Computed values

1. Ti2GaN (titanium gallium nitride) (P63/mmc), substitutional gold on the gallium site (AuGa), sublattice concentration 1/8: DFT (PBEsol) mean density of states in a window of roughly ±0.4 eV centred on EF 0.432 states/eV per atom
2. ZrNb2VN4 (zirconium niobium vanadium nitride) (Pmm2), substitutional tungsten on the niobium site (W_Nb) (site 1 of 2), sublattice concentration 1/8: OFR2 mean density of states in a window of roughly ±0.4 eV centred on EF 0.378 states/eV per atom
3. Ca4GaP (calcium gallium phosphide) (P4/mmm), neutral phosphorus self-interstitial (P_i), supercell of 24 atoms: DFT (LDA) mean density of states in a window of roughly ±0.4 eV centred on EF 0.385 states/eV per atom
4. SrLaTi2O6 (strontium lanthanum titanium oxide) (Pmn21): vdW-DF mean density of states in a window of roughly ±0.4 eV centred on EF 0.303 states/eV per atom
5. YMn2Si2 (yttrium manganese silicide) (I4/mmm), substitutional gallium on the silicon site (GaSi), 25% Ga-doped: MS1 mean density of states in a window of roughly ±0.4 eV centred on EF 0.529 states/eV per atom, spin polarization P close to the Fermi level -31.41 %, net spin magnetisation per cell 8.713 μ_B, maximum local spin moment 2.347 μ_B
6. Ga6 N5 Sb1 (Pm): DFT (r2SCAN) mean density of states in a window of roughly ±0.4 eV centred on EF 0.102 states/eV per atom
7. YCu2Zn3 (P6/mmm): DFT (PBEsol) mean density of states in a window of roughly ±0.4 eV centred on EF 0.456 states/eV per atom
8. intermetallic Ca4MgAg5 (P4/mmm), substitutional hafnium on the calcium site (HfCa) (8-fold site), sublattice concentration 1/16: vdW-DF-C09 mean density of states in a window of roughly ±0.4 eV centred on EF 0.591 states/eV per atom
9. intermetallic ScZrRuGa (P4mm), neutral antisite zirconium on the gallium sublattice (ZrGa), supercell of 32 atoms: DFT (PBEsol) mean density of states in a window of roughly ±0.4 eV centred on EF 0.563 states/eV per atom
10. La2Pd3AgGe4 (lanthanum palladium silver germanide) (P-4m2), neutral palladium vacancy (VPd) (4-fold site), supercell of 30 atoms: r2SCAN+SOC mean density of states in a window of roughly ±0.4 eV centred on EF 0.453 states/eV per atom
11. Ge1 Rh2 Si1 Sr2 (P4mm): DFT (PBEsol) mean density of states in a window of roughly ±0.4 eV centred on EF 0.522 states/eV per atom
12. intermetallic TiV5 (C2/m), substitutional zirconium on the titanium site (Zr_Ti), sublattice concentration 1/4: MS-PBEl mean density of states in a window of roughly ±0.4 eV centred on EF 1.549 states/eV per atom
13. intermetallic Nb2Co3Cu (R-3m): hybrid DFT (HSE06) (remark: doubtful: a missing or small moment may come from starting with too little spin, or none) mean density of states in a window of roughly ±0.4 eV centred on EF 0.747 states/eV per atom
14. Mo3 S7 Se1 Ti1 (Pm): HSEsol mean density of states in a window of roughly ±0.4 eV centred on EF 0.183 states/eV per atom
15. AlB2-type VB2 (P6/mmm), substitutional aluminum on the boron site (Al_B), sublattice concentration 1/16: N12 mean density of states in a window of roughly ±0.4 eV centred on EF 0.424 states/eV per atom
16. Ta4MoSe10 (tantalum molybdenum selenide) (Cm), neutral tantalum vacancy (VTa) (site 1 of 4), supercell of 45 atoms: r2SCAN-L mean density of states in a window of roughly ±0.4 eV centred on EF 0.532 states/eV per atom